r²SCAN predicts that ZnF₃ [R-3c] has an electrons per atom (filled shells, Zn 3d) of 9.7, a band centre from the Fermi level (filled shells, Zn 3d) of -4.54 eV, an electrons per atom (filled shells, F 2p) of 5.6 and a band centre from the Fermi level (filled shells, F 2p) of -1.94 eV.
r²SCAN predicts that GdTiGe [P4/nmm] has an absorption of a small sphere in water (400 to 700 nm) of 14 μm²/μm³ and an absorption of a small sphere in water (700 to 1350 nm) of 5.3 μm²/μm³.
r²SCAN predicts that Hf₃C₂O [C2/m] has a shear modulus of 161 GPa, a Young's modulus of 391 GPa, a Poisson ratio of 0.22, a density of 12.9 g/cm³, a hydrostatic bulk modulus of 231 GPa and a universal anisotropy index of 0.03.
r²SCAN+rVV10 gives Sr₃IBr₅ [Cmmm] an energy of formation of -2.28 eV/atom.
r²SCAN predicts that Ba5Au2Sn [I4/mcm] has an electrons per atom (filled shells, Sn 5p) of 4.3 and a band centre from the Fermi level (filled shells, Sn 5p) of -1.25 eV.
r²SCAN shifted to the HSE06 gap gives ordered Rb₀.₄Li₀.₆F [Ibam] a refractive index at long wavelengths of 1.36, an electronic permittivity of 1.85, a refractive index at 589 nm of 1.36, a birefringence at long wavelengths of 0.004, a birefringence at 589 nm of 0.004 and a Abbe number of 97.
r²SCAN predicts that KSr₂BiF₈ [I4/mmm] has an energy of formation of -3.51 eV/atom.
r²SCAN gives CdSO₃ [P2₁/c] an electron density of states mass of 1.4 m_e, an effective density of conduction states at 300 K of 4.3e+19 per cm³, a distance to the next conduction band of 0.68 eV, a hole mass of 1.6 m_e, a hole density of states mass of 1.6 m_e and an effective density of valence states at 300 K of 4.9e+19 per cm³.
r²SCAN+rVV10 gives CsCdBi [P4/nmm] a volume of 37.9 Å³/atom.
r²SCAN predicts that W₂Ir₃B₅ [Imm2] has a mean Bader charge (W) of 1.25 e, a mean Bader charge (Ir) of -0.52 e and a mean Bader charge (B) of -0.19 e.
r²SCAN gives ScTiSb [I4/mmm] a bulk modulus of 85 GPa.
r²SCAN gives Er2Pd2In [P4/mbm] an electrons per atom (filled shells, Er 5d) of 2.0, a band centre from the Fermi level (filled shells, Er 5d) of -2.54 eV, an electrons per atom (filled shells, Pd 4d) of 9.3, a band centre from the Fermi level (filled shells, Pd 4d) of -3.50 eV, an electrons per atom (filled shells, In 5s) of 1.2 and a band centre from the Fermi level (filled shells, In 5s) of -5.71 eV.